Formula  Symmetry  Functional  Result
Ce2Mn3Cu9As7  P-6  r2SCAN  formation energy per atom -0.5 eV/atom
LiCu3Si  R3m  r2SCAN  shear modulus 47 GPa; elastic modulus (E) 124 GPa